* Sr4Sn3VO12 (P21/c): r²SCAN+U formation energy per atom -2.65 eV/atom
* LiNbO3-type FeScO3 (R3c): r²SCAN+U formation energy per atom -2.79 eV/atom
* KIF$_{2}$ (#123): r2SCAN meta-GGA formation energy per atom -1.86 eV/atom
* Tl2Pb2Te3 (Fdd2): r²SCAN+rVV10 formation energy per atom -0.40 eV/atom
* Mn$_{2}$MoCl$_{7}$ (#1): r²SCAN+rVV10 formation energy per atom -1.49 eV/atom
* nisbite (nickel diantimonide): DFT (PBE) formation energy per atom -0.20 eV/atom [experiment: formation enthalpy -74.1 kJ/mol (ε)]
* KMgAlF$_{6}$ (#216): DFT (PBE) formation energy per atom -3.38 eV/atom
* NaMnF$_{4}$ (#14): r2SCAN meta-GGA formation energy per atom -2.95 eV/atom
* LiMn$_{6}$ZnC$_{2}$ (#44): r2SCAN meta-GGA formation energy per atom -0.05 eV/atom
* Tl3AlF6 (I4/m): DFT (PBE) formation energy per atom -2.50 eV/atom
* Cs$_{2}$LiAlP$_{2}$ (#115): r²SCAN+rVV10 formation energy per atom -0.71 eV/atom
* Zr$_{3}$MnN (#63), non-spin-polarized: r²SCAN+rVV10 formation energy per atom -0.77 eV/atom
* Au$_{3}$Hg (#166): r2SCAN meta-GGA formation energy per atom 0.06 eV/atom [experiment: Au3Hg (phase not stated): formation enthalpy -2.5 kJ/mol]
* CsBaCl3 (Imma): r²SCAN+rVV10 formation energy per atom -2.67 eV/atom
* CaEu2WO6 (C2/m): r2SCAN meta-GGA formation energy per atom -3.03 eV/atom
* VAu$_{3}$ (#221): r2SCAN meta-GGA formation energy per atom -0.01 eV/atom